Crystal & Symmetry & Case & Theory & Remark & Result \\
\hline
OSG network (SiCOH) of composition Si$_{22}$C$_{22}$O$_{33}$H$_{66}$ with as many CH3 groups as silicon atoms & - & reaction Si-O + HCl → Si-Cl + H-O of one molecule with one Si-O bond, at one 1.64 Å bond picked for a low transition state, with the attacked Si bonded to O at 1.62, O at 1.64, O at 1.65 and C at 1.84 Å, and the leaving O to 2 Si at an angle of 127° to the bond, in the product & r2SCAN+rVV10 & the glass is a bond-switching model & distance between the attacked Si and the leaving O 3.51 angstrom; Si–Cl_mol distance at the attacked Si 2.09 angstrom; d(Cl_molecule–H_transferred) 2.36 angstrom; d(O_leaving–H_transferred) 0.97 angstrom \\
gaseous Si(OtBu)⁻ & - & anion of: (tert-butoxo)silicon & ωB97M-V//ωB97X-D3(BJ) & - & ground-state 2S + 1 value 3 \\
the gas-phase reaction Co(acac)(C2H4)2 → Co(acac)(C2H4) + C2H4 & - & acac: acetylacetonato & r2SCAN-D4//PBE0-D3(BJ) & this method missed its lab check; a ground state's spin is unsure & bond dissociation enthalpy, ΔH_298 70.4 kJ mol⁻¹ \\
amorphous phase of In-Ga-Zn-O with 3:1:2 cation stoichiometry & - & O atom (neighbours Ga at 1.79 Å (which has 4 O), Zn at 1.94 Å (4 O), Zn at 2.05 Å (4 O)), quenched sample no. 4, free of defects & r2SCAN & not checked against measurements; a learned potential made the glass & initial-state ΔBE(O 1s) vs. the O mean in the defect-free film -0.03 eV \\
InGaZnO$_{4}$ in a low-density amorphous state at 5.53 g/cm³ & - & Ga atom (with a share of the trapped electrons; neighbours O at 1.85, 1.86 and 1.88 Å; nearest metal In at 2.69 Å; 1.16 Å from the defect) at an O vacancy (charge 0; the missing O was bonded to 2 In and 1 Ga; nearest metals Ga at 1.2 Å, In at 1.8 Å, In at 2.6 Å, Ga at 3.3 Å and Zn at 3.6 Å) & r2SCAN ΔSCF & not checked against measurements; a learned potential made the glass & Ga 2p core-level binding energy shift relative to the Ga average in the defect-free film -0.81 eV \\
amorphous Si$_{36}$O$_{75}$H$_{6}$ cell representing SiO$_{2}$ with one OH per six silicon atoms & - & reaction Si-OH + H2O → Si-OH + H2O of one molecule with one Si-OH bond, r(Si–O) = 1.62 Å, θ(Si–O–H) = 114°, one bond selected for low E$_{TS}$, attacked Si CN = 4 (O), leaving O CN = 1 (H) + 1 (Si) & rev-vdW-DF2 on r2SCAN+rVV10 geometries & the same calculation in r2SCAN+rVV10 missed its lab check on reaction energies; the glass is a bond-switching model; an exchange, so it measures only a rearrangement of the glass & final-state energy relative to the free reactant molecule and pristine glass (by-product in the gas phase, negative if exoergic) -0.08 eV \\
OH-terminated m-HfO$_{2}$($\bar{1}$11) (terminal OH: 2.3 nm⁻², bridging OH: 2.3 nm⁻²) & - & O atom (bonded to C and Si; one of 2 alike) of intact adsorbed Si(OEt)4, areal coverage of 0.76 per square nanometer & HSE06 ΔSCF on r2SCAN+rVV10 geometries & not checked against measurements & O 1s binding energy minus that of O attached to C and Si in gas-phase Si(OC2H5)4 -1.22 eV \\
Cl at the asymmetric 104° grain boundary (2 -3 5)/(-1 0 -1) in MnP-type NiSi & - & lowest-energy solute arrangement identified, 3.16 per nm² & RPBE & not checked against measurements; the solute changed the boundary's structure; a lower structure may exist & average segregation energy per impurity atom with respect to its preferred site in bulk NiSi (negative = favourable) -4.72 eV \\
amorphous phase of In-Ga-Zn-O with 2:2:1 cation stoichiometry & - & Zn atom (bonded to 4 O at 1.93 to 2.15 Å), quenched sample no. 7, free of defects & r2SCAN with semicore states & such values missed their lab check; a learned potential made the glass & zinc-67 quadrupolar coupling C_Q 23.6 MHz \\
Si(100)-(2×1) with two H atoms per dimer, one at each end & - & C atom (in C10H14IrO4; bonded to O and 2 C; one of 4 alike) of the adsorbed product of the step Si-H* + Ir(acac)3 → Si-Ir(acac)2* + Hacac, areal coverage of 0.85 per square nanometer & PBEsol ΔSCF on r2SCAN+rVV10 geometries & its lab check passed, but had no case like this; the product may have lower forms; less sure, as electrons probably drifted into a level that the hole pulls down & C 1s XPS binding energy referred to the vacuum level of the surface before adsorption and calibrated to a single measured peak 291.28 eV \\
pristine W(110) & - & C atom (bonded to H and 2 C, and to 2 W of the surface; C-C 1.49 to 1.50 Å, C-surface W 2.23 to 2.48 Å; one of 2 alike) of intact adsorbed RuCp2, areal coverage of 0.88 per square nanometer & r2SCAN ΔSCF on r2SCAN+rVV10 geometries & not checked against measurements; partly dissociated, with a bond stretched by over 18% & chemical shift of the carbon 1s binding energy relative to C with one H, 2 C and one Ru as neighbours in ruthenocene vapour, with the surface's pre-adsorption work function added -0.91 eV; initial-state part of the C 1s shift (relative to C bonded to H, 2 C and Ru in gaseous RuCp2, after adding the adsorbate-free surface's work function) 1.71 eV; final-state (screening) part of the C 1s shift (relative to C bonded to H, 2 C and Ru in gaseous RuCp2, after adding the adsorbate-free surface's work function) -2.62 eV \\
isolated neutral Cu–Os diatomic system & - & for the lowest-energy unrestricted determinant found & scalar-relativistic Hartree-Fock & unlike r2SCAN's & net number of unpaired spins at a separation of 0.7 Å 3; net number of unpaired spins at a separation of 1.2 Å 3; net number of unpaired spins at a separation of 1.3 Å 3; net number of unpaired spins at a separation of 1.4 Å 5; net number of unpaired spins at a separation of 1.5 Å 5; net number of unpaired spins at a separation of 1.6 Å 5 \\
gaseous SbOF⁻ & - & doublet, anion of: fluorooxoantimony & ωB97X-D3(BJ) & - & Hirshfeld charge of the antimony atom -0.04 e; Hirshfeld charge of the oxygen atom -0.59 e; Hirshfeld charge of the fluorine atom -0.38 e; Hirshfeld spin population on the Sb atom 0.74; Hirshfeld spin population on the O atom 0.23; Hirshfeld spin population on the F atom 0.03 \\
amorphous SiO2 with 4.1 OH per nm² & - & reaction O-H* + HfCl4 → O-HfCl3* + HCl at a full inhibitor layer of trimethoxy(propyl)silane (bound by Si(nPr)(OMe)3 + H* → SiC5H13O2* + CH4O; 2.8 per nm²), less one molecule per cell,, 1.45 nm² cell & HSE06-D3(BJ)//r2SCAN+rVV10 & not checked against measurements; one patch of a glass that a learned potential made; the separated products may be too high; the slab has a lower form & energy of the separated products relative to the separated reactants -0.94 eV \\
gaseous GaF3 & - & name: gallium trifluoride & binary-encounter-Bethe (BEB) theory on Hartree-Fock orbitals with an ωB97M-V threshold & not checked against measurements; its ionization threshold is unsure & electron-impact ionisation rate coefficient for Maxwellian electrons at kT = 2 eV 8.5e-18 m³/s; electron-impact ionisation rate coefficient for Maxwellian electrons at kT = 3 eV 1.7e-16 m³/s; electron-impact ionisation rate coefficient for Maxwellian electrons at kT = 5 eV 2.2e-15 m³/s; electron-impact ionisation rate coefficient for Maxwellian electrons at kT = 10 eV 2e-14 m³/s \\
gas-phase dissociative electron attachment e⁻ + HfCp(NH2)2 → Hf(NH2)2⁻ + Cp & - & - & B2GP-PLYP-D3(BJ)//ωB97X-D3(BJ) & not checked against measurements & E$_{th}$ (thermochemical, 0 K) 4.33 eV \\
polar orthorhombic (space group No. 29) HfO$_{2}$ co-substituted with Y (6.25% of cation sites) and Si (3.12% of cation sites) plus compensating O-site vacancies (1.56% of O sites) & - & fully relaxed (zero stress), one Hf$_{29}$Y$_{2}$SiO$_{63}$ SQS realization, single ferroelectric domain, Voigt axes 1 ∥ long lattice vector and 3 ∥ P counted from fluorite & r2SCAN+rVV10 & not checked against measurements & piezoelectric strain coefficient d$_{33}$ -1.2 pm/V; piezoelectric strain coefficient d$_{31}$ -1.2 pm/V; piezoelectric strain coefficient d$_{32}$ -1.7 pm/V; piezoelectric strain coefficient d$_{15}$ 0.8 pm/V; piezoelectric strain coefficient d$_{24}$ 9.3 pm/V; effective d33,f of a film clamped by its substrate, along c -2.06 pm/V \\
HfN & Fm-3m & H migration by the interstitial mechanism, no tunneling & r2SCAN + harmonic transition-state theory & not checked against measurements & ratio of the diffusion coefficient of deuterium to that of hydrogen at 100 °C 0.78; ratio of the diffusion coefficient of deuterium to that of hydrogen at 400 °C 0.80; ratio of the diffusion coefficient of deuterium to that of hydrogen at 800 °C 0.76 \\
gaseous CFCl2 & - & name: dichlorofluoromethyl radical & binary-encounter-Bethe (BEB) theory on Hartree-Fock orbitals with an ωB97M-V threshold & not checked against measurements & total electron impact ionisation cross-section at 70 eV 8.19 Å²; total electron impact ionisation cross-section at 100 eV 8.17 Å²; total electron impact ionisation cross-section at 200 eV 6.70 Å²; total electron impact ionisation cross-section at 500 eV 4.04 Å²; total electron impact ionisation cross-section at 1000 eV 2.47 Å² \\
gaseous NiCpF & - & name: (cyclopentadienyl)fluoronickel & B2GP-PLYP-D3(BJ)//ωB97X-D3(BJ) & not checked against measurements; the double hybrid and the other functionals disagree & EA_adiab 1.83 eV \\
gaseous RhCp(C4H6)⁻ & - & doublet, anion of: (butadiene)(cyclopentadienyl)rhodium & ωB97X-D3(BJ) & the ion is at best metastable & Hirshfeld charge of the rhodium atom 0.25 e; q$_{Hirshfeld}$(Cp) -0.58 e; Hirshfeld charge on the butadiene ligand -0.67 e; Hirshfeld spin population on the Rh atom 0.62; Hirshfeld spin population on the Cp ligand 0.13; Hirshfeld spin population on the butadiene ligand 0.25 \\
Mo(CH2CHCH2)Cp(CO)2 adsorbed on Mo(110) precovered with 1.7 CH2CHCH2 per nm² & - & surface cell area 1.75 nm² & rev-vdW-DF2 & this method missed its lab check on clean surfaces; an adsorbed state may be short-lived & chemisorption or physisorption energy (negative if bound) -4.78 eV \\
thermal ALD of Rh on Rh(111) from Rh(CH2CHCH2)3, then N2O & - & doses: 10 Pa for 2 s then 100 Pa for 10 s, with 5 s purges & a mean-field microkinetic model on optB88-vdW//rev-vdW-DF2 (worse than guessing on published processes) & this model missed its lab check; the model has no sink for the precursor's carbon, so any that stays limits growth; self-limited growth, with solid C favoured & net number of Rh atoms deposited per unit area per cycle at 200 °C 0.37 atoms/nm² \\
SF6 adsorbed on bare RuAl(110) & - & coverage 1.00 per nm², intact & r2SCAN+rVV10 & this method missed its lab check; at best metastable, as a reacted form is lower in r2SCAN+rVV10 & E$_{slab}$+ads − E$_{slab}$ − E$_{ads}$,free -0.28 eV \\
the gas-phase dissociation PH2I → PH2 + I & - & - & PBE0-D3(BJ)//ωB97X-D3(BJ) & not checked against measurements & dissociation energy at 0 K 2.17 eV \\
adsorbed N atom on NH-precovered Ir(111), NH precoverage 5.8 × 10¹⁴ cm⁻² & - & surface cell area 1.03 nm² & rev-vdW-DF2 & this method missed its lab check on clean surfaces & ΔE$_{form}$ (ref. NH$_{3}$(g) and H$_{2}$(g)) 1.17 eV; adsorption energy relative to that on the clean surface (positive = destabilized) 0.68 eV \\
w-AlN:Lu with Lu at 16.7% of cation sites & - & (0001) film, equibiaxial strain +3%, one SQS realization (Al$_{40}$Lu$_{8}$N$_{48}$), single polarization domain & r2SCAN+rVV10 & this method missed its lab check & effective thin-film piezoelectric coefficient d$_{33}$,f (substrate-clamped, along the surface normal) 11.22 pm/V \\
5-atom Co cluster on bare β-Si$_{3}$N$_{4}$(0001) & - & most stable structure located, not reacted with the substrate & PBEsol & the same calculation in r2SCAN+rVV10 missed its lab check; the surface is metastable, as it has a lower form & average adatom–adatom binding energy per atom of the cluster, isolated-adatom reference (positive = attractive) -0.08 eV; E$_{form}$ per atom (vs. bulk metal) 0.78 eV; E$_{b}$/n relative to isolated gas-phase atoms (positive = bound) 5.04 eV; energy required to break up into separate 3- and 2-atom clusters on the surface -0.68 eV \\
bromellite (BeO) & - & Ti$_\text{Be}$ & DD-RSH-CAM & a further charge may be stable; this method missed its lab check & maximum stable charge state 2 e; q$_{min}$ (lowest stable charge state) -4 e \\
reaction Ir(C2H4)2Cp(g) + 2 Al(C2H5)3(g) → IrAl(s) + Al(C2H5)2Cp(g) + 5 C2H4(g) + C2H6(g) + H2(g) & - & - & optB88-vdW//rev-vdW-DF2 & this method missed its lab check, putting depositions too far uphill & electronic reaction energy ΔE$_{r}$ -0.34 eV; reaction free energy at 200 °C with each gas at 1 bar -3.94 eV; reaction free energy at 300 °C with each gas at 1 bar -4.60 eV; reaction free energy at 400 °C with each gas at 1 bar -5.25 eV \\
the gas-phase silylation TiI4 + Si2H6 → Ti(SiH3)I3 + SiH3I & - & - & ωB97X-D3(BJ) & - & length of the new titanium–silicon bond in the first reaction product 2.50 angstrom; Mayer bond index for the Ti-Si bond formed in the first product 0.95; Ti Hirshfeld charge (first product) 0.18 e; r(Si–I) for the bond formed in the second product 2.42 angstrom; MBO of the newly formed Si–I bond in product 2 1.14; charge on the silicon centre in the second product by Hirshfeld partitioning 0.28 e \\
GaN & P6$_{3}$mc & wurtzite, (0001)[1$\bar{1}$00] shear at a fixed hydrostatic pressure of 8 GPa, other stress components relaxed, stress and strain relative to the hydrostatic state & HSE06 on r2SCAN geometries & not checked against measurements & ideal shear strength τ$_{max}$ (estimated at the strain where the r2SCAN stress peaks) 21.2 GPa \\